Computed values

Calculations on interstitial N in beta-Ga2O3 (C2/m) (charge +2, spin 1/2, about C1 symmetry, nucleus: Ga with 6 O at 1.89 to 2.21 Å, 2.78 Å from the atom with the most spin) with r2SCAN on HSE06 geometries (remark: the isotropic part lacks core polarization; in a test radical the isotropic part was over 25% off the all-electron value) yield an isotropic ⁶⁹Ga hyperfine coupling a of 44.4 MHz and an axial ⁶⁹Ga hyperfine coupling b (A∥ = a + 2b) of 2.19 MHz.
Calculations on the band of the scissor of SiH2 bonded to I and O (one mode per cell) at the reacting site after the step O-H* + SiH2I2 → O-SiH2I* + HI on hydroxylated α-cristobalite SiO2(101) (single silanols, 4.9 OH/nm²) (cell covering 1.6 square nanometres) with rev-vdW-DF2 (remark: such values missed their lab check in r2SCAN+rVV10; the product may have lower forms) yield a harmonic wavenumber of 931 cm-1.